r²SCAN predicts that Ar_i in CuAl2 (copper dialuminide) (space group #140) (argon pressure of 1 bar, provided no compound is formed) (remark: not checked against measurements; the small cell strains the interstitial, raising its energy) has a log10 of the solubility in Ar atoms per host atom (100 °C) of -90.9, a log10 of the solubility in Ar atoms per host atom (400 °C) of -53.4 and a log10 of the solubility in Ar atoms per host atom (800 °C) of -36.0.